- alpha-quartz SiO2 (P3221), Al on Si's site next to interstitial Li, in its lowest form at each charge: DD-r2SCAN (remark: the supercell may bias an open shell's anisotropy; not checked against measurements) lowest principal value of the elastic dipole (positive if it expands the crystal) (charge +1, Fermi level at the valence band top) -0.8 eV, middle principal value of the elastic dipole (positive if it expands the crystal) (charge +1, Fermi level at the valence band top) 3.4 eV, highest principal value of the elastic dipole (positive if it expands the crystal) (charge +1, Fermi level at the valence band top) 5.4 eV
- β-Ga2O3 (C2/m), Mg on Ga's site next to Zn on Ga's site, in its lowest form at each charge: HSE (remark: the pair may not be bound; not checked against measurements) lowest principal value of the elastic dipole (positive if it expands the crystal) (charge -2, Fermi level at the valence band top) 7.0 eV, middle principal value of the elastic dipole (positive if it expands the crystal) (charge -2, Fermi level at the valence band top) 7.9 eV, highest principal value of the elastic dipole (positive if it expands the crystal) (charge -2, Fermi level at the valence band top) 8.4 eV
- 4H-carborundum, sulfur substitutional on carbon paired with a boron substitutional on silicon (SC–BSi), minimum-energy configuration at every charge state: DD-r2SCAN (remark: not checked against measurements) lowest principal value of the elastic dipole (positive if it expands the crystal) (charge +1, Fermi level at the valence band top) -0.3 eV, middle principal value of the elastic dipole (positive if it expands the crystal) (charge +1, Fermi level at the valence band top) 3.7 eV, highest principal value of the elastic dipole (positive if it expands the crystal) (charge +1, Fermi level at the valence band top) 7.3 eV
- alpha-aluminium oxide (R3̄c, #167), lanthanum substitutional on aluminum paired with a calcium substitutional on aluminum (LaAl–CaAl), minimum-energy configuration at every charge state: r²SCAN (remark: the supercell may bias an open shell's anisotropy; not checked against measurements) lowest principal value of the elastic dipole (positive if it expands the crystal) (charge 0) 29.8 eV, middle principal value of the elastic dipole (positive if it expands the crystal) (charge 0) 51.2 eV, highest principal value of the elastic dipole (positive if it expands the crystal) (charge 0) 56.8 eV
- BN (F-43m), Be on B's site next to a vacancy of N, in its lowest form at each charge: HSE (remark: not checked against measurements) lowest principal value of the elastic dipole (positive if it expands the crystal) (charge +2, Fermi level at the valence band top) 7.8 eV, middle principal value of the elastic dipole (positive if it expands the crystal) (charge +2, Fermi level at the valence band top) 19.2 eV, highest principal value of the elastic dipole (positive if it expands the crystal) (charge +2, Fermi level at the valence band top) 19.2 eV